{"formula": "cubic Mo", "sg": "Im-3m", "case": "Ni on Mo's site at the ⟨100⟩ edge dislocation, Burgers vector ⟨100⟩, line along ⟨011⟩, glide plane (011), one defect per 8.9 Å of line", "xc": "GGA-PBEsol", "distance between Ni and its closest neighboring atom at the core [Å]": 2.47, "q_Löwdin(Ni) at the dislocation core [e]": 0.43, "distance r from the core center, most stable site [Å]": 1.8, "excess Voronoi cell volume at its preferred segregation site in the solute-free core [%]": -6.2}
{"formula": "Ni interstitial in a-Y2Si2O7", "case": "charge 0, mean over cells' lowest sites", "xc": "r²SCAN", "remark": "this method missed its lab check; a learned potential made the glass", "nearest-neighbor distance of Ni [Å]": 1.88}
{"formula": "Ni interstitial in a-SrTiO3", "case": "charge +3, mean over cells' lowest sites", "xc": "r²SCAN", "remark": "this method missed its lab check; a learned potential made the glass", "nearest-neighbor distance of Ni [Å]": 1.81}
{"formula": "Ni interstitial in a-GeO2", "case": "charge +1, mean over cells' lowest sites", "xc": "r²SCAN", "remark": "this method missed its lab check; a learned potential made the glass", "nearest-neighbor distance of Ni [Å]": 1.96}
{"formula": "an extra Ni atom in hydrogenated amorphous silicon carbide (SiC:H) with 42% H", "case": "charge +1, mean over cells' lowest sites", "xc": "r²SCAN", "remark": "this method missed its lab check; the glass is a bond-switching model", "nearest-neighbor distance of Ni [Å]": 1.61}
{"formula": "Ni interstitial in a-Al2SiO5", "case": "charge 0, mean over cells' lowest sites", "xc": "r²SCAN", "remark": "this method missed its lab check; a learned potential made the glass", "nearest-neighbor distance of Ni [Å]": 1.85}